Simulation summary

At the DFT (r2SCAN) level, Ca2LaRh2 (space group Immm) shows a permittivity at 633 nm (ε1) of 5.1 and a permittivity at 633 nm (ε2) of 18.

At the DFT (r2SCAN) level, D023 hafnium trialuminide shows a permittivity at 633 nm (ε1) of 1.3 and a permittivity at 633 nm (ε2) of 33.

According to DFT (r2SCAN), Ta2Nb2In (space group C2/m) has a permittivity at 633 nm (ε1) of 0.87 and a permittivity at 633 nm (ε2) of 27.

According to DFT (r2SCAN), Ti2BiS (space group R-3m) has a permittivity at 633 nm (ε1) of -2.4 and a permittivity at 633 nm (ε2) of 19.

According to DFT (r2SCAN), Ti2RhPd5 (space group Pbam) has a permittivity at 633 nm (ε1) of 4.1 and a permittivity at 633 nm (ε2) of 51.

According to DFT (r2SCAN), HfCu4Al8 (space group I4/mmm) has a permittivity at 633 nm (ε1) of -7.4 and a permittivity at 633 nm (ε2) of 30.

According to DFT (r2SCAN), Sr2AgIn7 (space group P-4m2) has a permittivity at 633 nm (ε1) of -4.7 and a permittivity at 633 nm (ε2) of 27.

According to DFT (r2SCAN), Rh3AgIn4 (space group R-3m) has a permittivity at 633 nm (ε1) of -2.7 and a permittivity at 633 nm (ε2) of 10.